formula  symmetry  method  ΔH_mix relative to Ag2HfCl6 (P-31m) and Ag2HfBr6 (P-31m) [meV/atom]  harmonic average of the effective mass of holes over crystal directions [m_0]  highest phonon frequency at q = 0 for the cell used in the calculation [cm⁻¹]
Ag2Br4Cl2Hf  C2/m  DFT (LDA)  -1.688  0.767  295.8